First-principles data

Formula, Symmetry, Method, Result
KGdTe₂O₈, Cmcm, DFT-r2SCAN, hole mass (along a) 1.3 m_e; hole mass (along b) 2.4 m_e; hole mass (along c) 8.8 m_e
ordered CaHg₀.₇₅Cd₀.₂₅, R-3m, DFT-r2SCAN, volume 26.8 Å³/atom
La₆Mg₂CO, Fm-3m, DFT-r2SCAN, field gradient Vzz (La) -23.2 ×10²¹ V/m²; field gradient's asymmetry (La) 0.00; quadrupole coupling size (La) 115 MHz; highest NQR line (La) 24.7 MHz; field gradient Vzz (Mg) 0.00 ×10²¹ V/m²; field gradient Vzz (C) 0.00 ×10²¹ V/m²
Pt-In-Sn compound Pt₉In₂Sn, P4/mmm, DFT-r2SCAN, mean interband ε2 from 800 to 2500 nm 30
N₂H₉InP₂O₈, Fdd2, DFT-r2SCAN, density 2.89 g/cm³
scandium zinc phosphide Sc₆ZnP₂, P-62m, DFT-r2SCAN, width of hyperbolic range 0.00 eV; mean interband ε2 from 800 to 2500 nm 21
Zr-Nb-Ga compound Zr₂NbGa, P4/mmm, DFT-r2SCAN, states at the Fermi level per eV per atom of its element (Zr 4d) 0.98; states at the Fermi level per eV per atom of its element (Nb 4d) 1.48; states at the Fermi level per eV per atom of its element (Ga 4s) 0.022; states at the Fermi level per eV per atom of its element (Ga 4p) 0.61
Ta4GeB, P4/mcc, DFT-r2SCAN, field gradient Vzz (Ta) 10.5 ×10²¹ V/m²; field gradient's asymmetry (Ta) 0.18; quadrupole coupling size (Ta) 804 MHz; highest NQR line (Ta) 172 MHz; field gradient Vzz (Ge) 12.0 ×10²¹ V/m²; field gradient's asymmetry (Ge) 0.00
C17H13FN2OS, P-1, r2SCAN+rVV10, electron density of states mass 5.8 m_e; effective density of conduction states at 300 K 3.5e+20 per cm³; distance to the next conduction band 0.35 eV; hole mass 4.2 m_e; hole density of states mass 4.9 m_e; effective density of valence states at 300 K 2.7e+20 per cm³
Sc8IrSn2, C2/m, DFT-r2SCAN, resistivity times mean free path along worst axis 56.3 ×10⁻¹⁶ Ω m²
Sc6SbSe2S3, C2/m, DFT-r2SCAN, "electrons per atom (filled shells, Sc 3d) 2.0; band centre from the Fermi level (filled shells, Sc 3d) -3.23 eV; electrons per atom (filled shells, Sb 5s) 1.6; band centre from the Fermi level (filled shells, Sb 5s) -10.08 eV; electrons per atom (filled shells, Sb 5p) 4.0; band centre from the Fermi level (filled shells, Sb 5p) -2.96 eV"
NbVCSe₂, P3m1, r2SCAN+rVV10, unscreened plasma energy of free electrons 2.40 eV; least unscreened plasma energy over polarisations 0.66 eV; lowest plasmon 8.39 eV; sunlight absorbed by an opaque piece 52 %; daylight through a 10 nm film 29 %; width of hyperbolic range 0.00 eV
Y-Mg-Ir compound YMgIr, Pnma, DFT-r2SCAN, resistivity times mean free path along worst axis 24.7 ×10⁻¹⁶ Ω m²
PdSb₃Se₆, P2₁/m, r2SCAN+rVV10, formation energy -0.25 eV/atom
BaMgIn2Ga, I-4m2, DFT-r2SCAN, interband ε2 (0.5 eV) 38; interband ε2 (0.75 eV) 33; interband ε2 (1 eV) 26; interband ε2 (1.25 eV) 24; interband ε2 (1.5 eV) 26; interband ε2 (2 eV) 28
copper hafnium sulfide Cu₃Hf₃S₈, R-3m, DFT-r2SCAN, formation energy -1.24 eV/atom